Computed values

Q: What does GGA-PBE give for Cs3SnTe (space group P63/mmc)?
A: The magnetic moment is 0.00 μ_B/atom.

Q: What does r²SCAN give for Sr3Zn2Ga4 (space group P-62m)?
A: The magnetic moment is 0.00 μ_B/atom.